Computed values

With HSE06-D3(BJ)//r2SCAN+rVV10, we obtain for the reaction O-Ge(OEt)3* + Sb(SiMe3)3 → O-Ge(OEt)2(Sb(SiMe3)2)* + SiMe3(OEt) (ligand swap with a co-reactant; following O-H* + Ge(OEt)4 → O-Ge(OEt)3* + EtOH; the grafted Ge is bonded to one O of the surface) on SiO2(101) surface (α-cristobalite) bearing 4.9 OH/nm² as single silanols (surface cell area 1.63 nm²) (remark: not checked against measurements) a ΔE‡ (from the adsorbed state) of 1.40 eV, a transition state energy with respect to the isolated reactants of 0.49 eV, an E_b,rev referenced to the adsorbed products of 2.47 eV and a max(E_j − E_i) over all states i and later states j of the reaction path, including the desorbed state of 1.40 eV.